With optB88-vdW//r2SCAN+rVV10, we obtain for the reaction O-H* + HfCl4 → O-HfCl3* + HCl at a full inhibitor layer of butyl(dimethylamino)dimethylsilane (bound by SiMe2(nBu)(NMe2) + H* → SiC6H15* + C2H7N; 2.5 per nm²), less one molecule per cell, on amorphous HfO2 with 6.7 OH per nm² (1.19 nm² cell) (remark: not checked against measurements; one patch of a glass that a learned potential made) an apparent barrier (transition state vs. separated reactants) of -0.66 eV, an energy barrier with respect to the adsorbed state of 0.99 eV, a ΔETS = ETS(with inhibitor) − ETS(without inhibitor), best site on each surface of 0.84 eV, a reaction energy from the separated reactants to the adsorbed products of -0.78 eV and an overall reaction energy, separated reactants to separated products of -0.61 eV.

With r2SCAN+rVV10, we obtain for the reaction MoCl5 → MoCl4* + Cl* at a full inhibitor layer of butanethiol (bound by BuSH → C4H9S* + ½ H2; 5.9 per nm²) on bare Cu(100) (1.01 nm² cell) (remark: not checked against measurements; an unconfirmed saddle) an apparent barrier (transition state vs. separated reactants) of 0.53 eV and a ΔETS = ETS(with inhibitor) − ETS(without inhibitor), best site on each surface of 4.73 eV.

Calculations on the reaction ZrCl4 → ZrCl3* + Cl* at a full inhibitor layer of butanethiol (bound by BuSH → C4H9S* + ½ H2; 6.1 per nm²) on pristine W(110) (1.48 nm² surface unit cell) with r2SCAN+rVV10 (remark: not checked against measurements; the top may be a constrained point on the way into the layer) yield an apparent barrier (transition state vs. separated reactants) of 3.16 eV.

Calculations on the reaction MoO2Cl2 → MoOCl2* + O* at a full inhibitor layer of butylphosphonic acid (bound by BuPO3H2 → PC4H10O3* + ½ H2; 5.4 per nm²), less one molecule per cell, on pristine Co(0001) (1.47 nm² surface unit cell) with optB88-vdW//r2SCAN+rVV10 (remark: not checked against measurements; from a constrained structure, not a true saddle; the inhibitors move aside, over an unknown barrier; the top may be a constrained point on the way into the layer) yield an apparent barrier (transition state vs. separated reactants) of 0.09 eV and a ΔETS = ETS(with inhibitor) − ETS(without inhibitor), best site on each surface of 1.59 eV.

With optB88-vdW//r2SCAN+rVV10, we obtain for the reaction Hf(NEtMe)4 → Hf(NEtMe)3* + NEtMe* (Hf(NEtMe)4 = tetrakis(ethylmethylamido)hafnium) on a-InGaZnO4 with a surface OH coverage of 6.9 per nm² (2.33 nm² surface unit cell) (remark: r2SCAN+rVV10 missed its lab check on barriers; a higher saddle may lie on the way; a lower path may exist; one patch of a glass that a learned potential made; the slab has a lower form) an apparent barrier (transition state vs. separated reactants) of -1.52 eV.

With r2SCAN+rVV10, we obtain for the reaction Ru(tmm)(CO)3 → Ru(tmm)(CO)3* (between the inhibitors; Ru(tmm)(CO)3 = tricarbonyl(trimethylenemethane)ruthenium) at a full inhibitor layer of FC6H4NH2 (bound by FC6H4NH2 → C6H5NF* + ½ H2; 2.5 per nm²), less one molecule per cell, on pristine Ru(0001) (1.57 nm² surface unit cell) (remark: not checked against measurements; the top may be a constrained point on the way into the layer) an apparent barrier (transition state vs. separated reactants) of -0.23 eV and an energy barrier with respect to the adsorbed state of 0.33 eV.

With HSE06-D3(BJ)//r2SCAN+rVV10, we obtain for the reaction [C4H9S]* + Ru(tmm)(CO)3 → [C4H9S]Ru(tmm)(CO)2* + CO (Ru(tmm)(CO)3 = tricarbonyl(trimethylenemethane)ruthenium) at a full inhibitor layer of butanethiol (bound by BuSH + NH2* → C4H9S* + NH3; 3.4 per nm²) on (2×1)-reconstructed Si(100) with each dimer capped by one NH2 and one H (NH2 groups all on the same side of the row) (1.18 nm² surface unit cell) (remark: not checked against measurements; a spectator ligand has slipped on or left its metal; an unconfirmed saddle) an apparent barrier (transition state vs. separated reactants) of 1.71 eV and an energy barrier with respect to the adsorbed state of 2.19 eV.

Calculations on the reaction C4H9S* + H2O → BuSH + OH* at a full inhibitor layer of butanethiol (bound by BuSH + OH* → C4H9S* + H2O; 5.7 per nm²) on w-CoO(0001) with a bridging OH density of 5.7 × 10¹⁴ cm⁻² (Co native oxide model) (1.40 nm² surface unit cell) with rev-vdW-DF2//r2SCAN+rVV10 (remark: r2SCAN+rVV10 missed its lab check on layers' densities and losses; this method nearly closes the oxide's gap) yield an apparent barrier (transition state vs. separated reactants) of 0.43 eV, a reaction energy from the separated reactants to the adsorbed products of 0.20 eV, an overall reaction energy, separated reactants to separated products of 1.30 eV, an overall reaction energy, separated reactants to separated products (annealed surface) of 0.92 eV and an energy of desorption of the volatile product of 1.10 eV.

With r2SCAN+rVV10, we obtain for the reaction Ru(tmm)(CO)3 → C7H5O3Ru* + H* (by C-H scission; Ru(tmm)(CO)3 = tricarbonyl(trimethylenemethane)ruthenium) at a full inhibitor layer of (dimethylamino)trimethylsilane (bound by SiMe3(NMe2) → SiC5H14N* + ½ H2; 2.0 per nm²) on bare Rh(111) (0.99 nm² cell) (remark: not checked against measurements; r2SCAN+rVV10's magnetism here may be an artefact) an apparent barrier (transition state vs. separated reactants) of 0.38 eV, an energy barrier with respect to the adsorbed state of 1.18 eV, a ΔETS = ETS(with inhibitor) − ETS(without inhibitor), best site on each surface of 3.90 eV and a reaction energy from the separated reactants to the adsorbed products of -0.13 eV.

Calculations on the reaction O-H* + TiCl4 → O-TiCl3* + HCl at a full inhibitor layer of (dimethylamino)trimethylsilane (bound by SiMe3(NMe2) + H* → SiC3H9* + C2H7N; 3.4 per nm²), less one molecule per cell, on amorphous TiO2 with 4.1 OH per nm² (1.46 nm² cell) with r2SCAN+rVV10 (remark: not checked against measurements; one patch of a glass that a learned potential made) yield an apparent barrier (transition state vs. separated reactants) of -0.30 eV, an energy barrier with respect to the adsorbed state of 0.79 eV, a ΔETS = ETS(with inhibitor) − ETS(without inhibitor), best site on each surface of 0.78 eV, a reaction energy from the separated reactants to the adsorbed products of -0.84 eV and an overall reaction energy, separated reactants to separated products of -0.53 eV.

With rev-vdW-DF2//r2SCAN+rVV10, we obtain for the reaction [C2H3O2]* + Mo(CO)6 → [C2H3O2]Mo(CO)5* + CO at a full inhibitor layer of acetic acid (bound by AcOH → C2H3O2* + ½ H2; 5.6 per nm²) on bare TiN(100) (1.78 nm² cell) (remark: not checked against measurements; other bonds change too) an apparent barrier (transition state vs. separated reactants) of 2.04 eV, an energy barrier with respect to the adsorbed state of 2.40 eV, a reaction energy from the separated reactants to the adsorbed products of 1.32 eV and an overall reaction energy, separated reactants to separated products of 1.33 eV.

Calculations on the reaction O-H* + MoO2Cl2 → O-MoO2Cl* + HCl at a full inhibitor layer of (dimethylamino)dimethyl(3,3,3-trifluoropropyl)silane (bound by SiMe2(C2H4CF3)(NMe2) + H* → SiC5H10F3* + C2H7N; 1.8 per nm²), less one molecule per cell, on a-Al2O3 with a surface OH coverage of 7.2 per nm² (1.11 nm² surface unit cell) with ωB97M-V//r2SCAN+rVV10 (remark: not checked against measurements; one patch of a glass that a learned potential made; the slab has a lower form) yield an apparent barrier (transition state vs. separated reactants) of -0.48 eV, an energy barrier with respect to the adsorbed state of 0.97 eV, a reaction energy from the separated reactants to the adsorbed products of -0.86 eV and an overall reaction energy, separated reactants to separated products of -0.70 eV.

Calculations on the reaction O-H* + Ru(tmm)(CO)3 → O-Ru(CO)3(tmm·H)* (Ru(tmm)(CO)3 = tricarbonyl(trimethylenemethane)ruthenium) at a full inhibitor layer of bis(dimethylamino)dimethylsilane (bound by SiMe2(NMe2)2 + H* → SiC4H12N* + C2H7N; 2.0 per nm²), less one molecule per cell, on amorphous MoO3 slab with a surface OH density of 4.1 per nm², modeling the native oxide on molybdenum (1.46 nm² surface unit cell) with HSE06-D3(BJ)//r2SCAN+rVV10 (remark: not checked against measurements; an unconfirmed saddle; one patch of a glass that a learned potential made) yield an apparent barrier (transition state vs. separated reactants) of 0.45 eV, an energy barrier with respect to the adsorbed state of 1.42 eV and a ΔETS = ETS(with inhibitor) − ETS(without inhibitor), best site on each surface of 0.46 eV.

With r2SCAN+rVV10, we obtain for the reaction O-H* + RuO4 → O-RuO3(OH)* at a full inhibitor layer of (dimethylamino)dimethyl(octyl)silane (bound by SiMe2(nOct)(NMe2) + H* → SiC10H23* + C2H7N; 2.8 per nm²), less one molecule per cell, on a-SiO2 with a surface OH coverage of 4.1 per nm² (1.45 nm² surface unit cell) (remark: not checked against measurements; an unconfirmed saddle; one patch of a glass that a learned potential made; the reference layer relaxed to a lower form; the slab has a lower form) an apparent barrier (transition state vs. separated reactants) of 0.78 eV, an energy barrier with respect to the adsorbed state of 1.23 eV and a ΔETS = ETS(with inhibitor) − ETS(without inhibitor), best site on each surface of 0.14 eV.

Calculations on the reaction [C2H5S]* + Mo(CO)6 → [C2H5S]Mo(CO)5* + CO at a full inhibitor layer of diethyl sulfide (bound by Et2S → C2H5S* + C2H5*; 2.6 per nm²) on pristine Mo(110) (1.54 nm² surface unit cell) with rev-vdW-DF2//r2SCAN+rVV10 (remark: not checked against measurements; from a constrained structure, not a true saddle) yield an apparent barrier (transition state vs. separated reactants) of 0.66 eV and an energy barrier with respect to the adsorbed state of 1.15 eV.

With rev-vdW-DF2//r2SCAN+rVV10, we obtain for the reaction [C4H9S]* + Ru(tmm)(CO)3 → [C4H9S]Ru(tmm)(CO)2* + CO (Ru(tmm)(CO)3 = tricarbonyl(trimethylenemethane)ruthenium) at a full inhibitor layer of butanethiol (bound by BuSH → C4H9S* + H*; 2.5 per nm²), less one molecule per cell, on clean TiC(100) (1.21 nm² surface unit cell) (remark: not checked against measurements) an apparent barrier (transition state vs. separated reactants) of 0.37 eV, an energy barrier with respect to the adsorbed state of 1.76 eV, a reaction energy from the separated reactants to the adsorbed products of 0.02 eV and an overall reaction energy, separated reactants to separated products of 0.79 eV.

With optB88-vdW//r2SCAN+rVV10, we obtain for the reaction Cl* + PH2(tBu) → H* + PH(tBu)Cl (PH2(tBu) = (tert-butyl)phosphine) on Si0.5Ge0.5(100)-(2×1) slab with one Cl adsorbed on each atom of the surface dimers (1.22 nm² surface unit cell) (remark: r2SCAN+rVV10 missed its lab check on barriers; a lower path may exist; one random arrangement of the alloy) an apparent barrier (transition state vs. separated reactants) of 1.52 eV.

Calculations on the reaction O-H* + MoO2Cl2 → O-MoO2Cl* + HCl at a full inhibitor layer of trimethoxy(propyl)silane (bound by Si(nPr)(OMe)3 + H* → SiC5H13O2* + CH4O; 2.0 per nm²) on a-WO3 with 4.1 OH/nm² (W native oxide model) (1.46 nm² surface unit cell) with HSE06-D3(BJ)//r2SCAN+rVV10 (remark: not checked against measurements; from a constrained structure, not a true saddle; one patch of a glass that a learned potential made) yield an apparent barrier (transition state vs. separated reactants) of 0.27 eV, an energy barrier with respect to the adsorbed state of 1.02 eV and a ΔETS = ETS(with inhibitor) − ETS(without inhibitor), best site on each surface of 0.59 eV.

Calculations on the reaction Ru(tmm)(CO)3 → RuC7H6O3* (in which the surface's O-H bond parts; Ru(tmm)(CO)3 = tricarbonyl(trimethylenemethane)ruthenium) at a full inhibitor layer of aniline (bound by aniline + OH* → C6H6N* + H2O; 3.3 per nm²), less one molecule per cell, on hydroxylated hexagonal La2O3(0001), with 10.0 OH per nm² (1.20 nm² cell) with r2SCAN+rVV10 (remark: not checked against measurements; the slab has a lower form; the surface has many forms, and lower ones may exist) yield an apparent barrier (transition state vs. separated reactants) of 0.19 eV, an energy barrier with respect to the adsorbed state of 0.99 eV and a ΔETS = ETS(with inhibitor) − ETS(without inhibitor), best site on each surface of 0.38 eV.